[r2SCAN] rhombohedral YOF: fixed-lattice el-ph contribution to dE_g/dT at 300 K = -0.84 meV/K, constant-volume zero-point band-gap renormalisation = -719 meV, electron-phonon renormalization of the band gap at 300 K (fixed lattice) = -836 meV
[r2SCAN] Ca2Ga2SiO6(OH)2 [I-42m]: temperature derivative of the energy gap at 300 K = -1.50 meV/K, zero-point renormalization of the band gap = -877 meV, total bandgap shift (zero-point + thermal) at 300 K = -1122 meV, thermal shift of the energy gap on going from 0 to 300 K = -245 meV, mean optical dielectric constant = 2.90
[r2SCAN] InGe2TaO8 [I-4m2]: fixed-lattice el-ph contribution to dE_g/dT at 300 K = -0.79 meV/K, constant-volume zero-point band-gap renormalisation = -495 meV, electron-phonon renormalization of the band gap at 300 K (fixed lattice) = -626 meV
[r2SCAN] YTaO4 [P21/c]: fixed-lattice el-ph contribution to dE_g/dT at 300 K = -0.79 meV/K, constant-volume zero-point band-gap renormalisation = -594 meV, electron-phonon renormalization of the band gap at 300 K (fixed lattice) = -724 meV
[r2SCAN] beta-Si3N4: fixed-lattice el-ph contribution to dE_g/dT at 300 K = -0.29 meV/K, constant-volume zero-point band-gap renormalisation = -401 meV, electron-phonon renormalization of the band gap at 300 K (fixed lattice) = -439 meV
[r2SCAN] CuAu-ordered CuInS2: temperature derivative of the energy gap at 300 K = -0.10 meV/K, zero-point renormalization of the band gap = -54 meV, total bandgap shift (zero-point + thermal) at 300 K = -62 meV, thermal shift of the energy gap on going from 0 to 300 K = -8 meV, mean optical dielectric constant = 9.10; vs experimental value: CuInS2 (chalcopyrite, I-42d): electronic permittivity 6.3 (from refractive index squared)
[r2SCAN] O12 Sc6 W1 [#148]: temperature derivative of the energy gap at 300 K = -0.72 meV/K, zero-point renormalization of the band gap = -777 meV, total bandgap shift (zero-point + thermal) at 300 K = -890 meV, thermal shift of the energy gap on going from 0 to 300 K = -113 meV, mean optical dielectric constant = 4.80
[r2SCAN] Cl3 Si1 [#12]: fixed-lattice el-ph contribution to dE_g/dT at 300 K = -1.16 meV/K, constant-volume zero-point band-gap renormalisation = -417 meV, electron-phonon renormalization of the band gap at 300 K (fixed lattice) = -637 meV
[r2SCAN] ordered BaTe0.5Se0.25S0.25 [#10]: fixed-lattice el-ph contribution to dE_g/dT at 300 K = -0.47 meV/K, constant-volume zero-point band-gap renormalisation = -103 meV, electron-phonon renormalization of the band gap at 300 K (fixed lattice) = -204 meV
[r2SCAN] MgSiO3 post-perovskite: slope of Eg(T) at 300 K from lattice expansion alone = -0.37 meV/K, ΔEg from zero-point lattice expansion = -148 meV, band gap shift at 300 K due to zero-point and thermal lattice expansion = -207 meV
[r2SCAN] zircon-type LuVO4 [I41/amd]: fixed-lattice el-ph contribution to dE_g/dT at 300 K = -0.69 meV/K, constant-volume zero-point band-gap renormalisation = -463 meV, electron-phonon renormalization of the band gap at 300 K (fixed lattice) = -585 meV
[r2SCAN] GaAl3P4 [P-43m]: slope of Eg(T) at 300 K from lattice expansion alone = 0.01 meV/K, ΔEg from zero-point lattice expansion = 7 meV, band gap shift at 300 K due to zero-point and thermal lattice expansion = 8 meV
[r2SCAN] La1 O4 V1 [#125]: slope of Eg(T) at 300 K from lattice expansion alone = 0.01 meV/K, ΔEg from zero-point lattice expansion = -5 meV, band gap shift at 300 K due to zero-point and thermal lattice expansion = -2 meV
[r2SCAN] wurtzite BP: temperature derivative of the energy gap at 300 K = -0.09 meV/K, zero-point renormalization of the band gap = -68 meV, total bandgap shift (zero-point + thermal) at 300 K = -79 meV, thermal shift of the energy gap on going from 0 to 300 K = -11 meV, mean optical dielectric constant = 8.70; vs experimental value: BP (zinc-blende, F-43m): electronic permittivity 8.2
[r2SCAN] Ba5 O6 Sr1 [#12]: temperature derivative of the energy gap at 300 K = -0.11 meV/K, zero-point renormalization of the band gap = -304 meV, total bandgap shift (zero-point + thermal) at 300 K = -286 meV, thermal shift of the energy gap on going from 0 to 300 K = 18 meV, mean optical dielectric constant = 3.80
[r2SCAN] Ca2 O4 Sn1 [#55]: fixed-lattice el-ph contribution to dE_g/dT at 300 K = -0.69 meV/K, constant-volume zero-point band-gap renormalisation = -456 meV, electron-phonon renormalization of the band gap at 300 K (fixed lattice) = -560 meV
[r2SCAN] S5 Sn1 Tb2 [#55] (remark: 4f levels left out): fixed-lattice el-ph contribution to dE_g/dT at 300 K = -0.34 meV/K, constant-volume zero-point band-gap renormalisation = -89 meV, electron-phonon renormalization of the band gap at 300 K (fixed lattice) = -153 meV
[r2SCAN] wurtz-stannite Cu2CdSiSe4: fixed-lattice el-ph contribution to dE_g/dT at 300 K = -0.10 meV/K, constant-volume zero-point band-gap renormalisation = -37 meV, electron-phonon renormalization of the band gap at 300 K (fixed lattice) = -55 meV
[r2SCAN] ordered Sc0.25Al0.75N [#8]: fixed-lattice el-ph contribution to dE_g/dT at 300 K = -0.70 meV/K, constant-volume zero-point band-gap renormalisation = -456 meV, electron-phonon renormalization of the band gap at 300 K (fixed lattice) = -570 meV
[r2SCAN] BiGaO3 [Pcca]: temperature derivative of the energy gap at 300 K = -0.53 meV/K, zero-point renormalization of the band gap = -298 meV, total bandgap shift (zero-point + thermal) at 300 K = -385 meV, thermal shift of the energy gap on going from 0 to 300 K = -87 meV, mean optical dielectric constant = 4.80
[r2SCAN] Fe1 Si2 [#64]: slope of Eg(T) at 300 K from lattice expansion alone = -0.07 meV/K, ΔEg from zero-point lattice expansion = -21 meV, band gap shift at 300 K due to zero-point and thermal lattice expansion = -33 meV
[r2SCAN] wurtzite-derived BeSiN2: slope of Eg(T) at 300 K from lattice expansion alone = 0.01 meV/K, ΔEg from zero-point lattice expansion = 9 meV, band gap shift at 300 K due to zero-point and thermal lattice expansion = 10 meV
[r2SCAN] CdI2-type ZrSe2: fixed-lattice el-ph contribution to dE_g/dT at 300 K = -0.05 meV/K, constant-volume zero-point band-gap renormalisation = -59 meV, electron-phonon renormalization of the band gap at 300 K (fixed lattice) = -56 meV
[r2SCAN] paracostibite (CoSbS): slope of Eg(T) at 300 K from lattice expansion alone = 0.02 meV/K, ΔEg from zero-point lattice expansion = 4 meV, band gap shift at 300 K due to zero-point and thermal lattice expansion = 8 meV
[r2SCAN] ordered In0.75Al0.25P [#215]: fixed-lattice el-ph contribution to dE_g/dT at 300 K = -0.34 meV/K, constant-volume zero-point band-gap renormalisation = -63 meV, electron-phonon renormalization of the band gap at 300 K (fixed lattice) = -133 meV
[r2SCAN] NaYP2S6 [P-1]: slope of Eg(T) at 300 K from lattice expansion alone = -0.05 meV/K, ΔEg from zero-point lattice expansion = -5 meV, band gap shift at 300 K due to zero-point and thermal lattice expansion = -12 meV
[r2SCAN] Cu2CdSiTeS3 [Cm]: fixed-lattice el-ph contribution to dE_g/dT at 300 K = -0.30 meV/K, constant-volume zero-point band-gap renormalisation = -65 meV, electron-phonon renormalization of the band gap at 300 K (fixed lattice) = -129 meV
[r2SCAN] In4As3P [P-43m]: slope of Eg(T) at 300 K from lattice expansion alone = -0.09 meV/K, ΔEg from zero-point lattice expansion = -20 meV, band gap shift at 300 K due to zero-point and thermal lattice expansion = -33 meV
[r2SCAN] Al1 As1 Cd1 Se1 [#160]: slope of Eg(T) at 300 K from lattice expansion alone = -0.08 meV/K, ΔEg from zero-point lattice expansion = -21 meV, band gap shift at 300 K due to zero-point and thermal lattice expansion = -31 meV
[r2SCAN] alpha-SrSiO3 [C2/c]: temperature derivative of the energy gap at 300 K = -1.12 meV/K, zero-point renormalization of the band gap = -642 meV, total bandgap shift (zero-point + thermal) at 300 K = -845 meV, thermal shift of the energy gap on going from 0 to 300 K = -203 meV, mean optical dielectric constant = 2.60
[r2SCAN] Al1 N1 O1 Zn1 [#26]: slope of Eg(T) at 300 K from lattice expansion alone = -0.05 meV/K, ΔEg from zero-point lattice expansion = -33 meV, band gap shift at 300 K due to zero-point and thermal lattice expansion = -38 meV
[r2SCAN] ordered W0.5Mo0.5Se2 [#187]: fixed-lattice el-ph contribution to dE_g/dT at 300 K = -0.21 meV/K, constant-volume zero-point band-gap renormalisation = -34 meV, electron-phonon renormalization of the band gap at 300 K (fixed lattice) = -76 meV